DFT results

At the HSE06 level, Mg2LiSi4N7 (space group P2_1, monoclinic) shows a calculated least direct gap of 6.37 eV and an energy above competing phases of 8 meV/atom. According to HSE06, ScSr2O3Cl (space group P-42_1m, tetragonal) has a calculated least direct gap of 5.57 eV. According to r2SCAN+rVV10, Hg2Ag2GeO5 (space group C2, monoclinic) (spin-unpolarized) has a calculated least direct gap of 0.32 eV. According to r²SCAN, Nb2MgN4 (space group P4_122, tetragonal) has a calculated least direct gap of 0.13 eV. At the r2SCAN+U level, BaLa2MnO6 (space group F-43m) shows a calculated least direct gap of 2.97 eV. According to HSE06, ReTiBiKO6 (space group R3m, rhombohedral) has a calculated least direct gap of 2.11 eV, a density of 7.53 g/cm³ and an energy above competing phases of 164 meV/atom. According to HSE06, CsClO4 (space group P4/ncc, tetragonal) has a calculated least direct gap of 7.80 eV. At the HSE06 level, Ba3WO6 (space group Fm-3m) shows a calculated least direct gap of 4.13 eV.